DFT results

r²SCAN gives a Zn atom (neighbours O at 2.00, 2.01 and 2.06 Å; H at 1.64 Å; nearest metal Ga at 2.74 Å; 1.64 Å from the defect) at interstitial H (charge -1; as H on metal; nearest metals Zn at 1.6 Å, Ga at 1.8 Å, Ga at 2.4 Å, Ga at 2.8 Å and Ga at 2.9 Å) in amorphous multicomponent oxide with In, Ga and Zn cations in a mole ratio of 1:4:1 (remark: not checked against measurements; a learned potential made the glass; usually not the lowest form at this charge; includes a lasting rearrangement of the glass; without the cell's charged background, about 0.2 eV higher per unit of positive charge; with the core hole its sign may differ) a Zn 1s binding energy shift in the initial-state approximation, relative to the Zn mean in the pristine film of 0.82 eV and a ΔEB(Zn 1s, initial state) with respect to the same site in the defect-free cell of 0.11 eV. r²SCAN predicts that a Zn atom (bonded to 4 O; 3.62 Å from the defect) at an O vacancy (charge +2; the missing O was bonded to 1 In and 3 Zn; nearest metals Zn at 2.1 Å, Zn at 2.1 Å, In at 2.5 Å, Zn at 2.8 Å and In at 3.3 Å) in amorphous oxide of In and Zn in the atomic ratio 1:3 (remark: not checked against measurements; a learned potential made the glass; without the cell's charged background, about 0.2 eV higher per unit of positive charge; with the core hole its sign may differ) has a Zn 1s binding energy shift in the initial-state approximation, relative to the Zn mean in the pristine film of 0.14 eV and a ΔEB(Zn 1s, initial state) with respect to the same site in the defect-free cell of 0.01 eV.